Calculated properties

According to r2SCAN+U, triclinic CsNiO₂ [P1̄] has a magnetic moment per atom of 0.0 μB/atom. At the r2SCAN+rVV10 level, RbAl(OH)4 [I-4] shows an enthalpy of formation of -1.8 eV/atom. At the r2SCAN+U level, triclinic YCrVO₇ [P1] shows an enthalpy of formation of -2.5 eV/atom. At the r2SCAN meta-GGA level, K2NiAs2 [Cmcm] shows a calculated energy band gap of 0.3 eV. At the r2SCAN meta-GGA level, tetragonal KZn₄Sb₃ [P4/mmm] shows a theoretical density of 5.24 g cm⁻³, an energy relative to competing phases of 21 meV per atom, a cohesive energy of 2.01 eV/atom and a N(E_F) of 0.12 per eV per atom. At the HSE06 hybrid DFT level, cubic Ba₂AsCl [Fd3̄m] shows a calculated energy band gap of 1.7 eV. At the r2SCAN meta-GGA level, tetragonal Ba₂La₃Cu₄O₁₁ [I4mm] shows a maximum atomic magnetic moment μ_max of 0.50 μB, a μ_0M_s of 0.01 T, a magnitude of the spin polarisation P at the Fermi energy of 15 % and an energy of the lowest non-ferromagnetic order relative to the ferromagnetic state of -18 meV per magnetic atom. At the r2SCAN+rVV10 level, trigonal KLu₂AuO₄ [P3̄m1] shows a theoretical density of 8.88 g cm⁻³, an energy relative to competing phases of 58 meV per atom and a cohesive energy of 5.92 eV/atom.